We ran r2SCAN meta-GGA on the fcc Cu Σ13 (320)[001] symmetric tilt GB with Zn at the boundary (GB solute coverage = 1.45 atoms nm⁻²) (remark: this method missed its lab check) and found that its strongest-binding-site segregation energy, relative to the most stable site in bulk Cu (negative if bound) is -0.18 eV.